Computed values

| Compound | Symmetry | Functional | Interband ε2 at 3 eV | Interband ε2 at 5 eV |
|---|---|---|---|---|
| BaAgIn3 | No. 107 | r²SCAN | 12 | 3.7 |
| Ag5In2Ga4 | C2/m | r²SCAN | 8.5 | 3.0 |